First-principles data

With DFT-PBEsol, we obtain for HgCdSSe (R3m) (remark: without LO-TO splitting) a maximum zone-center phonon frequency (no LO-TO splitting) of 257 cm⁻¹.
With DFT (LDA), we obtain for Sc2S3 (C2/m) (remark: doubtful: it includes the strain energy of another functional's geometry) a heat of formation of -2.08 eV atom⁻¹. When Sc2S3 (Fddd) is measured, the formation enthalpy is -1171.5 kJ/mol (298 K).
With MACE-MPA-0 (machine-learned potential), we obtain for WCu3Al4 (Cmmm) a Hill shear modulus of 46.70 GPa, a VRH-averaged elastic modulus E of 127.1 GPa, a Poisson's ratio (Hill) of 0.361, a longitudinal sound velocity v_l (polycrystalline) of 5.406 km/s, a transverse elastic wave velocity in the polycrystal of 2.519 km/s and a θ_D from elastic constants of 353.7 K.
With DFT-r2SCAN, we obtain for GaTaO4 (Cmmm) (ε_[100] = +3%, uniaxial) a largest Ta–ligand distance in the first coordination shell of 2.014 Å and a mean lateral strain ε_lat of -0.317 %.
With mTASK, we obtain for MgCl2 (P63mc) a calculated lowest direct bandgap of 9.844 eV. In experiments on MgCl2 (R-3m), the band gap is 9.2 eV.
Calculations on KScTe2 (P-3m1) with MS2 yield a heat of formation of -1.34 eV atom⁻¹.
With DFT-HSE06, we obtain for MoIrCuAl3 (P2/m) (remark: doubtful: it includes the strain energy of another functional's geometry) a heat of formation of -0.17 eV atom⁻¹.
Calculations on GaAlB2N4 (Amm2) (biaxial ε_∥ = -0.75%, (001) plane) with optB86b-vdW yield a calculated E_gap of 3.08 eV.
Calculations on PtPbSeTe (Pmn21) with optB88-vdW yield a density of electronic states g(E) within roughly 0.2 eV on either side of the Fermi level of 0.474 states/eV per atom, a Hill shear modulus of 13.80 GPa, a VRH-averaged elastic modulus E of 37.87 GPa and a Poisson's ratio (Hill) of 0.372.
With r²SCAN+D3(BJ)-ATM, we obtain for Al5NPAs3 (Cm) a volume per atom of 19.1 Å3/atom.
Calculations on AuAg2Zn (I-4m2) with PET-OMat-S (machine-learned potential) yield a volume per atom of 17.1 Å3/atom.
Calculations on Ba2ZrTiN4 (P4mm) (+1.2% biaxial strain in the (001) plane) with MACE-MPA-0 (machine-learned potential) yield an E(ε) − E(0) of 3.180 meV atom⁻¹ and a mean biaxial stress (tension positive) of 2.390 GPa.
With DFT-r2SCAN, we obtain for BaBe2PAs (I4mm) a volume per atom of 19.0 Å3/atom.
Calculations on LiLa2AuO2Te2 (P-4m2) (biaxial ε_∥ = -0.75%, (001) plane) with DFT-PBEsol (remark: doubtful) yield an ε(0) of 20.1.
Calculations on Li2TiF6 (Fm-3m) with DFT-r2SCAN yield a heat of formation of -3.21 eV atom⁻¹.
Calculations on TiPtSi (P63mc) with DFT-r2SCAN yield a density of electronic states g(E) within roughly 0.2 eV on either side of the Fermi level of 0.315 states/eV per atom, a Drude plasma energy ħω_p averaged over directions of 1.858 eV, an ab-plane unscreened plasma frequency of 2.058 eV, a Drude plasma frequency for light polarized along c of 1.375 eV, a direction-averaged ρλ of 44.97 10⁻¹⁶ Ω m² and an in-plane ρ_0 × λ (⊥ c) of 42.73 10⁻¹⁶ Ω m².
With DFT-HSE06, we obtain for Y2CoPtC (P4/mmm) a volume per atom of 17.4 Å3/atom.
With PET-OMat-S+D3(BJ) (machine-learned potential), we obtain for RbLiTeO4 (I-4) (remark: without LO-TO splitting) a maximum zone-center phonon frequency (no LO-TO splitting) of 768 cm⁻¹.
Calculations on PtGe (P4/nmm) with optB88-vdW yield a density of electronic states g(E) within roughly 0.2 eV on either side of the Fermi level of 0.203 states/eV per atom.
Calculations on Mn2Fe4Al3In3 (I4/mmm) with PBEsol+SOC yield a density of electronic states g(E) within roughly 0.4 eV on either side of the Fermi level of 1.039 states/eV per atom, a largest local magnetic moment (spin contribution) of 2.503 μ_B and a max. abs. orbital moment on a single atom of 0.068 μ_B.
With AM05, we obtain for Sc3In2Al (P4/mmm) a volume per atom of 20.7 Å3/atom.
Calculations on Ga2AlNP2 (Imm2) with N12 (remark: without LO-TO splitting) yield a maximum zone-center phonon frequency (no LO-TO splitting) of 520 cm⁻¹.
With DFT-r2SCAN, we obtain for NaCd2AlS4 (I-42m) a volume per atom of 24.0 Å3/atom.
Calculations on WV3N4 (Pmm2) with DFT (LDA) yield a density of electronic states g(E) within roughly 0.2 eV on either side of the Fermi level of 0.334 states/eV per atom.